Simulation summary

At the r²SCAN level, rhombohedral ordered In0.5Al0.5F3 (space group #148) shows a mean atomic volume of 12.5 A^3/atom.
According to r²SCAN, ZnAl2Rh2O7 (space group P-1) has a ΔE_f of -1.96 eV atom⁻¹.